Calculated properties

## InGaZnO<sub>4</sub> (amorphous, low density, 5.24 g/cm³), O atom (bonded to 1 In and 2 Ga; 3.83 Å from the defect) at interstitial H (charge +1; as a hydroxyl; nearest metals In at 2.6 Å, Zn at 2.6 Å, Ga at 2.7 Å, In at 2.8 Å and Zn at 2.8 Å)
r²SCAN results
remark: such values missed their lab check; a learned potential made the glass
C_Q (e²qQ/h) of ¹⁷O: 4.57 MHz
EFG asymmetry parameter η: 0.87